Calculated properties

BaMnSnP2 [No. 63] by r²SCAN => volumetric mass density 4.88 g/cm³, energy above the lowest-energy combination of other phases 71 meV/atom, cohesive energy E_c 3.82 eV/atom, Fermi-level density of states 0.09 per eV per atom